DFT results

We ran PET-MAD-S 1.6+D3(BJ) (machine-learned potential) on K1 Na1 Rb1 Sb1 [P-6m2, #187] and found that its bulk modulus B is 14 GPa. We ran r2SCAN meta-GGA on Au1 Nb6 V1 [Amm2, #38] and found that its N(E) within ~0.2 eV of E_F is 0.828 states/eV per atom.